At the ωB97M-V//ωB97X-D3(BJ) level, the gas-phase dissociative ionization e⁻ + BMeBr2 → BBr2 + CH3⁺ + 2 e⁻ (remark: not checked against measurements) shows a thermochemical threshold at 0 K of 14.31 eV.

According to B2GP-PLYP-D3(BJ)//ωB97X-D3(BJ), the gas-phase reaction e + TaHF2 → TaHF + F⁺ + 2e (remark: not checked against measurements; a ground state's spin is unsure) has a thermochemical threshold at 0 K of 24.34 eV.

At the B2GP-PLYP-D3(BJ)//ωB97X-D3(BJ) level, the gas-phase reaction e + Ge(O)H2 → GeH2 + O⁺ + 2e (remark: not checked against measurements) shows a thermochemical threshold at 0 K of 18.27 eV.

At the B2GP-PLYP-D3(BJ)//ωB97X-D3(BJ) level, the gas-phase dissociative electron attachment e⁻ + Ru(allyl)I(CO)3 → Ru(allyl)I(CO)2⁻ + CO (remark: not checked against measurements) shows a thermochemical threshold at 0 K of -0.49 eV.